| Crystal | System | Method | Remark | Result |
|---|---|---|---|---|
| reaction Al(iPr-amd)Cl* → AlCl* + iPr-amd* on Al/Ni-terminated NiAl(110) | iPr-amd: N,N'-diisopropylacetamidinate | rev-vdW-DF2 | this method puts whole depositions too far uphill | reaction energy with each species adsorbed separately 0.61 eV |
| surface reaction CH3C(CH2)CH3_ads → CH3C(CH2)CH2_ads + H_ads on single-crystal Ru(0001) | - | r²SCAN+rVV10//rev-vdW-DF2 | not checked against measurements | reaction energy with each species adsorbed separately -0.55 eV |
| splitting of chemisorbed Ta(C2H5)Cl4 into adsorbed Ta(C2H4)Cl4 and a hydrogen adatom on Al-terminated Al3Ta(110) | - | rev-vdW-DF2 | this method puts whole depositions too far uphill | reaction energy with each species adsorbed separately 0.31 eV |
| amorphous TiO2 film surface with an areal OH density of 4.1/nm² | reaction [C4H9S]* + Ru(tmm)(CO)3 → [C4H9S]Ru(tmm)(CO)2* + CO (Ru(tmm)(CO)3 = tricarbonyl(trimethylenemethane)ruthenium) at a full inhibitor layer of butanethiol (bound by BuSH + OH* → C4H9S* + H2O; 2.7 per nm²), cell footprint 1.46 nm² | r²SCAN+rVV10 | not checked against measurements; one patch of a glass that a learned potential made | reaction energy from the separated reactants to the adsorbed products 0.38 eV; energy of the separated products relative to the separated reactants 0.34 eV |
| porous low-k organosilicate glass (SiCOH) with two methyl groups per three Si atoms (simulated as Si27C18O45H54) | reaction Si-CH3 + NH3 → Si-NH2 + CH4 of one molecule with one Si-CH3 bond, average of 3 typical bonds | r²SCAN+rVV10 | this method missed its lab check on reaction energies; the glass is a bond-switching model | final-state energy relative to the free reactant molecule and pristine glass (by-product in the gas phase, negative if exoergic) -0.68 eV |
| hydrogenated amorphous silicon carbide (SiC:H) with 42% H (modelled as Si40C44H60) | reaction Si-CH3 + HF → Si-F + CH4 of one molecule with one Si-CH3 bond, at one 1.88 Å bond picked for a low transition state, with the attacked Si bonded to 2 C and 2 Si, and the leaving C to 3 H and 1 Si at angles of 108°, 109° and 114° to the bond | r²SCAN+rVV10 | this method missed its lab check on reaction energies; the glass is a bond-switching model | final-state energy relative to the free reactant molecule and pristine glass (by-product in the gas phase, negative if exoergic) -1.69 eV |
| bond-breaking step that turns adsorbed CH2N into adsorbed HCN plus hydrogen adatom on Al/Rh-terminated RhAl(110) | - | r²SCAN+rVV10//rev-vdW-DF2 | not checked against measurements | reaction energy with each species adsorbed separately 0.12 eV |
| otherwise clean Ge(001)-(2×1) surface | reaction SiH2CH3* → SiH2* + CH3* (decomposition of an adsorbed fragment; the group's CH3 moves to a surface Ge atom that is two bonds from its site, and its Si atom bonds to a surface Ge atom that is two bonds from its site) at the two atoms of one dimer (Ge-SiH2CH3 and Ge-H), cell cross-section 2.56 nm² parallel to the surface | RPBE//r²SCAN+rVV10 | not checked against measurements; a state with two lone dangling bonds may have a lower, spin-polarized form | reaction energy 0.67 eV |
| surface reaction SiH2Cl_ads → SiH2_ads + Cl_ads on single-crystal Cu(111) | - | optB88-vdW//rev-vdW-DF2 | not checked against measurements | reaction energy with each species adsorbed separately 0.08 eV |
| amorphous Al2O3 film surface with an areal OH density of 7.2/nm² | reaction WF6 → WF5* + F* at a full inhibitor layer of bis(dimethylamino)dimethylsilane (bound by SiMe2(NMe2)2 + H* → SiC4H12N* + C2H7N; 1.8 per nm²), less one molecule per cell,, cell footprint 1.11 nm² | HSE06-D3(BJ)//r²SCAN+rVV10 | not checked against measurements; one patch of a glass that a learned potential made; other bonds change too; the slab has a lower form | reaction energy from the separated reactants to the adsorbed products -2.12 eV |
| splitting of chemisorbed SiH2Cl2 into adsorbed SiHCl2 and a hydrogen adatom on Si-terminated NiSi2(111) | - | rev-vdW-DF2 | not checked against measurements | reaction energy with each species adsorbed separately -0.76 eV |
| amorphous SiO2 with 4.1 OH per nm² | reaction [C2H3O2]* + Ta(NMe2)5 → NMe2* + [C2H3O2]Ta(NMe2)4 (Ta(NMe2)5 = pentakis(dimethylamido)tantalum) at a full inhibitor layer of acetic acid (bound by AcOH + OH* → C2H3O2* + H2O; 3.4 per nm²), less one molecule per cell,, 1.45 nm² cell | rev-vdW-DF2//r²SCAN+rVV10 | not checked against measurements; one patch of a glass that a learned potential made; the slab has a lower form | reaction energy from the separated reactants to the adsorbed products -0.75 eV |